Computed values

According to DFT-PBEsol, Ag$_2$V$_3$S$_6$Te(10$\bar{1}$0) surface (P$\bar{6}$2m) (14.1 Å slab) has a computed E$_{gap}$ of 0.00 eV.
According to MS-B86bl, a neutral P monovacancy (V$_\text{P}$) (site 2 of 3) in La$_2$Rh$_3$ZnP$_4$ (P$\bar{4}$m2) (30-atom simulation cell) has an average DOS within approximately ±0.4 eV of the Fermi level of 0.395 states/eV per atom.